Sc₂S (space group P3̄m1) (+3.6% [11̄00] uniaxial strain) was studied in TM, where its volume per atom equals 20.8 A^3/atom.
Within GLLB-SC, SnSrS₂ (space group Cm) is found to have an effective mass of electrons of 0.21 m0.